According to r2SCAN, In2O3 [P21/c] has a magnetic moment per atom of 0.0 μ_B/atom.
According to r2SCAN+rVV10, monoclinic Hg4PoTe3 [Cm] has a magnetic moment per atom of 0.0 μ_B/atom.
At the r2SCAN+rVV10 level, NbAl2C3 [P3] shows a magnetic moment per atom of 0.0 μ_B/atom.
At the r2SCAN level, orthorhombic VCo3Be2 [Cmcm] shows a magnetic moment per atom of 0.0 μ_B/atom.
At the r2SCAN+rVV10 level, TiAuP [P21/m] shows a magnetic moment per atom of 0.0 μ_B/atom.
At the r2SCAN+U+rVV10 level, trigonal BiNi2TiO6 [P31c] shows a magnetic moment per atom of 0.0 μ_B/atom.
According to r2SCAN+rVV10, monoclinic IrMoO5 [Cc] (remark: the magnetic order is undecided) has a magnetic moment per atom of 0.0 μ_B/atom.
According to r2SCAN, tetragonal Co2Ga3 [I4/mmm] (remark: the magnetic order is undecided) has a magnetic moment per atom of 0.3 μ_B/atom.
According to r2SCAN+rVV10, tetragonal YBiIrO5 [P4/nmm] (remark: the magnetic order is undecided) has a magnetic moment per atom of 0.0 μ_B/atom.
At the r2SCAN level, trigonal MnAu5 [P-3m1] shows a magnetic moment per atom of 0.0 μ_B/atom.
At the r2SCAN level, rhombohedral Hf3Ta3Bi2 [R32] shows a magnetic moment per atom of 0.0 μ_B/atom.
At the r2SCAN+rVV10 level, monoclinic SnIrS4 [P2/m] shows a magnetic moment per atom of 0.0 μ_B/atom.
According to r2SCAN, monoclinic Ca3IrO5 [C2/m] has a magnetic moment per atom of 0.0 μ_B/atom.
According to r2SCAN+U, trigonal NiInO3 [P31c] has a magnetic moment per atom of 0.0 μ_B/atom.
According to r2SCAN, Ni11S24 [P2/m] (remark: the magnetic order is undecided) has a magnetic moment per atom of 0.0 μ_B/atom.
According to r2SCAN, Mg2Ga2O3 [P21/m] has a magnetic moment per atom of 0.0 μ_B/atom.